DFT results

r2SCAN on r2SCAN+rVV10 geometries gives a Si atom (in C3H9Si; bonded to 3 C, and to Si of the surface) of the adsorbed product of the step SiMe3Cl → SiMe3* + Cl* on clean Si(100)-p(2×2) with buckled dimers (surface coverage 0.85 nm⁻²) (remark: the product may have lower forms) a ground-state Bader charge of Si of 2.40 e, a Bader charge of Si with the core hole (hole charge included) of 0.99 e and a ΔN_Bader of the adsorbate (core-hole state minus ground state, overestimates charge transfer) of 1.06.
HSE06 on r2SCAN+rVV10 geometries predicts that a free-standing (110) film of 8 cation layers cut from polar orthorhombic (Pca21) ZrO2 (polar axis c, with 1 × (3 O replaced by 2 N) on each face per 37 Å² cell) (remark: not checked against measurements; the k-mesh can miss a band edge) has an EA (bulk band edge, mean of both faces) of 1.08 eV.
DFT-PBEsol predicts that O in an interstitial position (O_i) in zinc-blende InP (neutral charge state) (remark: rough, as an atom is too loosely held to be harmonic) has an on-site IFC of O (softest axis) of 0.8 eV/Å², an intermediate principal value of the onsite force-constant tensor Φii of the oxygen atom of 4.1 eV/Å² and a maximum principal value of the onsite force-constant tensor Φii of the oxygen atom of 40.1 eV/Å².
DFT (r2SCAN) predicts that N-doped amorphous In-Zn-O (one N_O, In:Zn = 2:1) (site: O, original bond lengths: O–Zn 1.96 and 2.04 Å, O–In 2.13 and 2.20 Å) (remark: a learned potential made the glass; not checked against measurements, and a related check on crystals missed; one site in one model) has a (+/-) thermodynamic transition level above the valence band edge of 0.43 eV.